Computed values

compound & symmetry & system & functional & result & lab value \\
\hline
OsLaRb2O6 & Fm-3m & - & r²SCAN & lattice constant a 8.568 Å; density 6.295 g/cm³; mean distance to the nearest neighbour 2.166 Å; shortest distance between two atoms 1.882 Å & - \\
SnInSb2 & R-3m & - & r²SCAN & lattice constant a 4.326 Å; lattice constant c 21.14 Å & - \\
Ni6SnTeSe & I4mm & - & r²SCAN & lattice constant a 3.734 Å; lattice constant c 18.56 Å; density 8.696 g/cm³; mean distance to the nearest neighbour 2.458 Å; shortest distance between two atoms 2.319 Å & - \\
BaIrIn2 & R3m & - & r²SCAN & lattice constant a 4.691 Å; lattice constant c 17.97 Å & - \\
MgTaRh2 & I4/mmm & - & r²SCAN & lattice constant a 4.251 Å; lattice constant c 6.732 Å & - \\
chromium selenide bromide & P3m1 & - & r2SCAN+rVV10 & lattice constant a 3.606 Å; lattice constant c 6.159 Å & - \\
Ga11SiP4As6Sb2 & Cm & - & r²SCAN & lattice constant a 13.90 Å; lattice constant b 8.076 Å; lattice constant c 11.93 Å & - \\
TaIrCo4 & F-43m & - & r²SCAN & lattice constant a 6.662 Å & - \\
K2NiF4-type calcium orthosilicate & I4/mmm & - & r²SCAN & lattice constant a 3.570 Å; lattice constant c 11.68 Å & a = 3.564, c = 11.66 Å (α_HP) \\
Ag2Ga2S3Te & C2 & Ge substituting for Ga, 1 in 8 & r²SCAN & lattice constant a 12.23 Å; lattice constant b 5.824 Å; lattice constant c 6.034 Å; mean distance from the doped site to its 4 nearest neighbours 2.486 Å; change in volume per atom 1.076 % & - \\
germanium-I & - & substitutional Pt impurity, 1 in every 32 substituted & r²SCAN & lattice constant a 5.676 Å; mean distance from the doped site to its 4 nearest neighbours 2.405 Å; change in volume per atom 0.044 % & - \\
ytterbium oxide chloride & C2/m & - & rev-vdW-DF2 & lattice constant a 6.403 Å; lattice constant b 3.697 Å; lattice constant c 9.455 Å; density 6.839 g/cm³; mean distance to the nearest neighbour 2.385 Å; mean distance from Yb to its 4 nearest neighbours 2.214 Å & - \\
Rh4MnTi5 & P4/mmm & - & PBEsol & lattice constant a 2.961 Å; lattice constant c 16.05 Å; density 8.330 g/cm³; mean distance to the nearest neighbour 2.612 Å; shortest distance between two atoms 2.529 Å & - \\
InAg6Sr2 & P-3m1 & - & r²SCAN & lattice constant a 6.210 Å; lattice constant c 6.251 Å; density 7.455 g/cm³; mean distance to the nearest neighbour 2.930 Å; mean distance from Sr to its 18 nearest neighbours 3.578 Å & - \\
Sn2AgSb & R-3m & - & r²SCAN & lattice constant a 4.246 Å; lattice constant c 20.12 Å & - \\
GaScY6N8 & R-3m & Si atom occupying a N lattice site (site 2 of 4), 1 in every 24 substituted & r²SCAN & lattice constant a 3.413 Å; lattice constant c 66.19 Å; mean distance from the doped site to its 6 nearest neighbours 2.646 Å; change in volume per atom 2.546 % & - \\